Calculated properties

Crystal; Case; Theory; Remark; Defect-induced initial-state Ge 2p core-level shift for one atom 3.7 Å from the defect center [eV]; Defect-induced initial-state Si 2p core-level shift for one atom 3.7 Å from the defect center [eV]; Defect-induced initial-state Si 2p core-level shift for one atom 3.8 Å from the defect center [eV]; Defect-induced initial-state Ge 2p core-level shift for one atom 3.8 Å from the defect center [eV]; Mean defect-induced chemical shift of the silicon 2p binding energy (initial state, 3 atoms, lower-valued of 2 environments at 3.9 Å from the defect centre) [eV]; Defect-induced initial-state Si 2p binding-energy shift averaged over 2 atoms 3.9 Å from the defect center (higher-valued of 2 site types at that distance) [eV]
fully strained Si₀.₅Ge₀.₅ epilayer on (001)-oriented silicon; "Si vacancy (charge -1; spin moment 1 μB; 7.7 Å into the Si0.5Ge0.5 from the interface; nearest its centre are Ge at 2.0 Å, Si at 2.0 Å and Ge at 2.1 Å) in a stack"; PBEsol on HSE06 geometries; "atoms' shifts narrowly missed their lab check; one small model of the interface"; -0.17; -0.13; -0.25; -0.23; -0.32; -0.24